First-principles data

diamond-cubic Ge (Fd-3m), interstitial Zn, at the measured lattice, charge +1, spin 1/2, about Td symmetry, nucleus: Ge with 4 Ge at 2.44 to 2.45 Å, 10.11 Å from the atom with the most spin, mean of 12 alike by PBEsol on HSE06 geometries (remark: probably depends on the cell's size; the isotropic part lacks core polarization) -> a$_{iso}$(⁷³Ge) -3.81 MHz, ⁷³Ge dipolar hyperfine constant T (A∥ = a$_{iso}$ + 2T) -0.11 MHz